Computed values

* Sc4SbTe3 [I4/mmm]: r²SCAN formation enthalpy -1.25 eV per atom
* iron boride Fe5B3 [I4/mcm]: r²SCAN formation enthalpy -0.24 eV per atom
* ordered Mg0.75Zn0.25Te [I-42m]: HSEsol formation enthalpy -0.90 eV per atom
* intermetallic CaPdBi [Pnma]: r2SCAN+rVV10 formation enthalpy -0.82 eV per atom